First-principles data

Calculations on rhombohedral SnInAg₂Sb₂ (R3m) with PET-OMat-S (machine-learned potential) (remark: without LO-TO splitting) yield a highest Γ-point phonon frequency of 117 1/cm.

Calculations on monoclinic In₄TeSe₂S (Cm) (-1.5% biaxial strain in the (100) plane) with LDA yield a ΔE vs. the undeformed cell of 3.292 meV/atom and an average in-plane stress (tensile positive) of -1.252 GPa.